With r²SCAN+U, we obtain for Cr2Cu5O10 (P-1, no. 2) a logarithmic volume derivative of the magnetic moment of -1.45 and a bulk modulus of 60.6 GPa. With DFT (r2SCAN), we obtain for Fe8Nb3Mg (R3m, no. 160) a logarithmic volume derivative of the magnetic moment of 1.32 and a bulk modulus of 148 GPa. Calculations on Ir2TaTi5 (P-4m2, no. 115) with DFT (r2SCAN) yield a logarithmic volume derivative of the magnetic moment of 2.02 and a bulk modulus of 191 GPa. Calculations on Ni3CoTi8 (P4/mmm, no. 123) with DFT (r2SCAN) yield a logarithmic volume derivative of the magnetic moment of 2.43 and a bulk modulus of 148 GPa. With DFT (r2SCAN), we obtain for GaPtBa2O6 (R-3m, no. 166) a logarithmic volume derivative of the magnetic moment of 0.09 and a bulk modulus of 127 GPa. Calculations on In3CuY4 (P4/mmm, no. 123) with DFT (r2SCAN) yield a logarithmic volume derivative of the magnetic moment of 0.28 and a bulk modulus of 64.5 GPa. With DFT (r2SCAN), we obtain for HfVMn (Imma) a logarithmic volume derivative of the magnetic moment of 2.04 and a bulk modulus of 113 GPa. With r²SCAN+rVV10, we obtain for Bi2AgBa7O2 (I4/mmm, no. 139) a logarithmic volume derivative of the magnetic moment of -0.15 and a bulk modulus of 34.6 GPa. Calculations on Mn3B4 (Immm, no. 71) with DFT (r2SCAN) yield a logarithmic volume derivative of the magnetic moment of 1.11 and a bulk modulus of 239 GPa. With r²SCAN+rVV10, we obtain for Ba4AsP (P4/mmm, no. 123) a logarithmic volume derivative of the magnetic moment of 1.47 and a bulk modulus of 30.5 GPa. Calculations on Cr2Mo6V3 (C2/m, no. 12) with DFT (r2SCAN) yield a logarithmic volume derivative of the magnetic moment of 4.23 and a bulk modulus of 201 GPa. Calculations on Ga2Ni9Co (P4/mmm, no. 123) with DFT (r2SCAN) yield a logarithmic volume derivative of the magnetic moment of 0.71 and a bulk modulus of 207 GPa. With DFT (r2SCAN), we obtain for AgBaF6 (R-3m, no. 166) a logarithmic volume derivative of the magnetic moment of 0.03 and a bulk modulus of 55.6 GPa. Calculations on Al2AgCo (P4/mmm, no. 123) with DFT (r2SCAN) yield a logarithmic volume derivative of the magnetic moment of 1.02 and a bulk modulus of 132 GPa. Calculations on PtIrCo6 (P-6m2, no. 187) with DFT (r2SCAN) yield a logarithmic volume derivative of the magnetic moment of 0.57 and a bulk modulus of 239 GPa. Calculations on Bi3IrO7 (P-1) with DFT (r2SCAN) yield a logarithmic volume derivative of the magnetic moment of 1.93 and a bulk modulus of 80.7 GPa.